Calculated properties

transition-state theory on r2SCAN+rVV10 gives the reaction O-H* + MoO2Br2 → O-MoO2Br* + HBr at a full inhibitor layer of (dimethylamino)trimethylsilane (bound by SiMe3(NMe2) + H* → SiC3H9* + C2H7N; 2.8 per nm²), less one molecule per cell, on amorphous SiO2 film surface with an areal OH density of 4.1/nm² (1.45 nm² cell, gas at 10 Pa) (remark: not checked against measurements; one patch of a glass that a learned potential made; the slab has a lower form; with estimated vibrations) a base-10 logarithm of the product desorption rate constant in s⁻¹ at 400 °C of 12.5 and a log10 of the reactive sticking probability at 400 °C of -6.2.